DFT results

Crystal & Symmetry & Case & Method & Remark & Formation energy per atom [eV atom⁻¹] \\
\hline
SnPd$_2$Sc$_2$ & P4/mbm & - & r2SCAN+SOC & doubtful: it includes the strain energy of another functional's geometry & -0.92 \\
Hf3Zn2In & P4/mmm & - & PET-OMat-S (machine-learned potential) & - & -0.17 \\
Y6Zn5Sn & Immm & - & GGA-PBEsol & - & -0.44 \\
CuZn8 & I4/mmm & - & PET-MAD-S 1.6 (machine-learned potential) & - & -0.02 \\
PtZrSe$_2$Te$_2$ & Cm & - & HSE06+D3(BJ) & doubtful: it includes the strain energy of another functional's geometry & -0.82 \\
PtGeTe & P2$_1$3 & - & GGA-PBEsol & - & -0.49 \\
HfTiSe2Te2 & Cm & - & HSE06+D3(BJ) & doubtful: it includes the strain energy of another functional's geometry & -1.12 \\
In$_3$SbTe$_2$ & Immm & - & GGA-PBEsol & - & -0.22 \\
CdAg$_2$SiSeTe$_3$ & P1 & - & HSE & - & -0.32 \\
Ca2MgZnN & P4/mmm & - & LDA & - & -0.58 \\
In$_3$ZnAu$_2$Y$_2$Ca & Imm2 & - & r²SCAN & - & -0.74 \\
MoZr$_2$O$_6$ & C2/m & - & r²SCAN & - & -3.14 \\
Ga$_2$In$_3$As$_4$Sb & R3m & - & MS0 & doubtful: it includes the strain energy of another functional's geometry & -0.22 \\
Cu3AlTe4 & I-42m & - & LDA & doubtful: it includes the strain energy of another functional's geometry & -0.14 \\
Ba3SrV2O8 & Amm2 & - & GGA-PBEsol & - & -2.83 \\
CdPdY & P$\bar{6}$2m & - & GGA-PBEsol & - & -0.71 \\
kermesite (Sb$_2$OS$_2$) & P$\bar{1}$ & freestanding sheet, number of layers: 1 & HSE06+D3(BJ) & doubtful: it includes the strain energy of another functional's geometry & -0.54 \\
Zn$_4$Ag$_3$Pt & P4/mmm & - & r2SCAN+SOC & doubtful: it includes the strain energy of another functional's geometry & -0.17 \\
Cs2TaBr4I2 & I4/mmm & - & vdW-DF2 & - & -1.68 \\
Pt$_2$RhCo$_5$V$_4$ & Cm & - & GGA-PBEsol & doubtful: it relaxed to a cell whose proportions differ from the given one's by over 8% & -0.28 \\
Al$_2$Ni$_5$CoNb$_4$ & Amm2 & - & optB88-vdW & doubtful: it includes the strain energy of another functional's geometry & -0.34 \\
Ga6Te3SeS2 & Cm & - & PET-OMat-S+D3(BJ) (machine-learned potential) & - & -0.45 \\
HgCsFCl$_2$ & P2$_1$/m & - & MS-B86bl & doubtful: it includes the strain energy of another functional's geometry & -1.34 \\
GaAl5P3Sb3 & Pmm2 & - & GGA-PBEsol & - & -0.29 \\
CdRbKCl$_2$Br$_2$ & Cmcm & - & GGA-PBEsol & - & -1.58 \\
Al$_6$Cu$_5$Ni & Cmmm & - & GGA-PBEsol & - & -0.27 \\
AuCuRu$_4$Sc$_6$ & I4/mmm & - & MS-B86bl & doubtful: it includes the strain energy of another functional's geometry & -0.60 \\
AuAgFr$_2$Cl$_6$ & I4/mmm & - & r²SCAN & - & -1.31 \\
HfTiAg10 & I4/mmm & - & r²SCAN & - & 0.04 \\
ZrGe & Pnma & - & r2SCAN+D3(BJ) & - & -0.92 \\
Sr4Ir4Ga2SiGe & I4mm & - & SCAN & doubtful: it includes the strain energy of another functional's geometry & -0.68 \\
In$_4$Pd$_5$Zr & P4/mmm & - & optB88-vdW & doubtful: it includes the strain energy of another functional's geometry & -0.49 \\